Crystal  Space group  Functional  Volume [Å³ per atom]
tetragonal Zr₂NiIr₂CuAl₂  P4̄m2  r²SCAN  15.4